Computed values

PbTi2SnS6 in P4/mmm; DFT (PBEsol) (remark: doubtful); density of states within about 0.2 eV of the Fermi level: 0.306 states/eV per atom
Ta3Cu in Pm-3m; PW91; density of states within about 0.2 eV of the Fermi level: 1.151 states/eV per atom; mean Fermi velocity: 3.681 10⁵ m/s